Computed values

C10H8N8 (P-1) was studied in r2SCAN+rVV10, where its volume per atom equals 9.2 Å³/atom.
rhombohedral RbSH (R3m) was studied in r2SCAN+rVV10, where its effective mass of electrons equals 0.39 m_e.
Within r2SCAN meta-GGA, tetragonal Hf₂ZnGa (P4/mmm) is found to have a mean net atomic charge of Hf from Bader analysis of 0.97 e, a mean net atomic charge of Zn from Bader analysis of -0.82 e and a mean net atomic charge of Ga from Bader analysis of -1.12 e.
tetragonal EuZn₂PN₄ (I4̄2m) was studied in HSE06 hybrid DFT, where its computed band gap equals 0.82 eV.
La2Ir (Pnma) was studied in r2SCAN meta-GGA, where its mean net atomic charge of La from Bader analysis equals 1.10 e and its mean net atomic charge of Ir from Bader analysis equals -2.20 e.
Within r2SCAN meta-GGA, monoclinic Ba₂CrH₇ (C2/c) is found to have an effective mass of conduction electrons along a direction inclined 7° to the reciprocal lattice vector a* of 5.9 m_e, an electron effective mass in a direction tilted 7 degrees from the c axis of 11 m_e and an electron mass parallel to the b-axis of 11 m_e.
orthorhombic NdRu₂B₂ (Fddd) was studied in r2SCAN meta-GGA, where its ε_2 at 3 eV excluding the intraband (Drude) term equals 14 and its ε_2 at 5 eV excluding the intraband (Drude) term equals 9.4.
Within r2SCAN+U+rVV10, monoclinic KCaMnBr₅ (C2/c) is found to have a minimum manganese–bromine bond distance d_min of 2.50 Å, a minimum calcium–bromine bond distance d_min of 2.78 Å and a minimum potassium–bromine bond distance d_min of 3.22 Å.
In3Ta3O6(BO3)2 (P-62m) was studied in r2SCAN meta-GGA, where its principal EFG component V_zz at the In site equals 2.86 ×10²¹ V/m², its quadrupole asymmetry parameter for indium equals 0.45, its magnitude of the In quadrupole coupling constant equals 53.3 MHz, its highest NQR transition frequency for In equals 8.74 MHz, its principal EFG component V_zz at the Ta site equals -10.9 ×10²¹ V/m² and its quadrupole asymmetry parameter for tantalum equals 0.03.
cubic Hf₂Co (Fd3̄m) was studied in r2SCAN meta-GGA, where its free-carrier plasma energy without interband screening equals 1.91 eV, its energy of the lowest plasmon mode equals 18.28 eV, its opaque-surface solar absorptance α_sol equals 43 %, its T_vis of a 10 nm film equals 19 % and its mean interband ε″ (800–2500 nm) equals 42.
monoclinic Sc₃Au₄Si₂ (C2/m) was studied in r2SCAN meta-GGA, where its minimum gold–silicon bond distance d_min equals 2.43 Å, its minimum scandium–gold bond distance d_min equals 2.86 Å and its minimum scandium–silicon bond distance d_min equals 2.88 Å.
triclinic C₁₃H₁₈N₄S (P1̄) was studied in r2SCAN+rVV10, where its hole mass 13° off [11̄1] equals 11 m_e and its hole effective mass at 26° from the normal to the bc plane equals 32 m_e.